amorphous Al2O3 on amorphous InGa3Zn2O8, W on Ga's site with added H (charge +4; 2.5 Å into the amorphous InGa3Zn2O8 from the interface; nearest its centre are O at 1.2 Å, H at 1.4 Å and W at 1.4 Å) in a stack by PBEsol on HSE06 geometries (remark: atoms' shifts narrowly missed their lab check; one small model of the interface; includes a wider rearrangement of the stack; an unsure alignment; a lower structure may be missing) => defect-induced Zn 2p XPS binding energy shift in the initial-state approximation for the one atom of the higher-valued of 2 types located 3.7 Å from the center of the defect 0.79 eV, defect-induced initial-state Ga 2p core-level shift for one atom 4.0 Å from the defect center 0.86 eV, defect-induced initial-state O 1s core-level shift for one atom 4.3 Å from the defect center -0.40 eV, defect-induced initial-state Ga 2p core-level shift for one atom 4.4 Å from the defect center 0.48 eV, defect-induced initial-state O 1s core-level shift for one atom 4.5 Å from the defect center 0.64 eV